{"formula": "ordered Li2CdSn0.5Ge0.5S4", "sg": "Pm", "case": "at 0.5 GPa", "xc": "DFT-HSE06", "theoretical minimum vertical band gap [eV]": 3.297}
{"formula": "cadmium monosulfide (CdS)", "sg": "P63mc", "xc": "DFT-PBEsol", "theoretical minimum vertical band gap [eV]": 1.022, "experiment": "CdS (zincblende, F-43m): band gap 2.4 eV (300 K, direct)"}